Calculated properties

LAK on r²SCAN geometries run on In-Ga-O in the amorphous phase (In:Ga at. ratio 1:5), Ga atom (bonded to 5 O; 2.95 Å from the defect) at interstitial H (charge -1; as a hydroxyl; nearest metals Ga at 2.5 Å, In at 2.7 Å, Ga at 2.7 Å, Ga at 2.9 Å and Ga at 2.9 Å) (remark: such values missed their lab check; a learned potential made the glass; metals trap two of the electrons, and in HSE06 such forms are almost never as stable as charge +1) finished: quadrupole coupling C_Q of ⁷¹Ga = -9.7 MHz
HSE06 on r²SCAN geometries run on amorphous In-Ga oxide (In:Ga = 1:2), Ga atom (bonded to 5 O at 1.84 to 2.07 Å), defect-free, quenched sample 4 (remark: such values missed their lab check; a learned potential made the glass) finished: quadrupole coupling C_Q of ⁷¹Ga = -20.2 MHz
HSE06 on r²SCAN geometries run on amorphous Ga2O3, Ga atom (bonded to 5 O; to 4 O without the defect; 2.85 Å from the defect) at interstitial H (charge -1; as a hydroxyl; nearest metals Ga at 2.4 Å, Ga at 2.5 Å, Ga at 2.6 Å, Ga at 2.6 Å and Ga at 2.9 Å) (remark: such values missed their lab check; a learned potential made the glass; metals trap two of the electrons; includes a lasting rearrangement of the glass; the sign means little, as η is near 1) finished: quadrupole coupling C_Q of ⁷¹Ga = 8.0 MHz